Simulation summary

Ge [Fd-3m], Sn_Ge at the (111) extrinsic stacking fault, 0 charge state, referenced to the corresponding site in the bulk / PBEsol on rescaled r2SCAN geometries (VASP) (remark: not checked against measurements) / site energy ΔE in a cubic (ABC) stacking environment, 1.2 Å from the central plane of the planar defect -0.011 eV / E_site at d = 2.0 Å from the fault center (hexagonal layer) -0.026 eV / E_site at d = 4.5 Å from the fault center (hexagonal layer) -0.027 eV